Compound  Symmetry  Functional  Energy relative to the composition-weighted average of Cd5HgSeTe5 and Cd5HgSTe5 in their Cm forms [meV per atom]
Cd10Hg2SeSTe10  P1  PBEsol  -0.203